crystal & space group & theory & result \\
\hline
CsGaH$_{4}$ & R3m & DFT (r2SCAN) & crystallographic density D$_{x}$ 2.85 g/cm3; energy relative to competing phases 18 meV/atom; cohesive energy of the solid 2.40 eV/atom \\
V$_{3}$Fe$_{3}$C & Fd$\bar{3}$m & DFT (r2SCAN) & RMS Fermi velocity v$_{F}$,rms 1.70 10⁵ m/s; majority-minus-minority spin difference in the squared Drude plasma frequency Δ(ω_p²) 0.1 eV² \\
ThSe$_{2}$ & Amm2 & rev-vdW-DF2 & formation enthalpy -1.76 eV/atom \\
Ba2In3Ga & Cm & DFT-PBEsol & logarithmically averaged phonon energy ħω_log 9.8 meV; product λ⟨ω²⟩ of EPC constant and mean square phonon frequency 28 meV² \\